First-principles data

## Ca2AgCu4As3 in P-4m2, neutral As vacancy (4-fold site), 30-atom cell
AM05 results
density of electronic states g(E) within roughly 0.4 eV on either side of the Fermi level: 0.314 states/eV per atom

## cubic MgZrPdCu intermetallic in F4̄3m, Mg_Pd⁰ defect, 32-atom supercell, referenced to the pure elements
MS1 results
remark: doubtful: it includes the strain energy of another functional's geometry
defect formation energy: 2.0 eV

## tetragonal AgBF₅ in P4/n, O_F defect (2-fold site), 10% O doping
hybrid DFT (HSE06) results
density of electronic states g(E) within roughly 0.4 eV on either side of the Fermi level: 0.208 states/eV per atom

## orthorhombic Pt₂Al intermetallic in Pnma, Ga_Pt defect (site 1 of 2), 1 in every 16 substituted
DFT (r2SCAN) results
substitution energy: 0.3 eV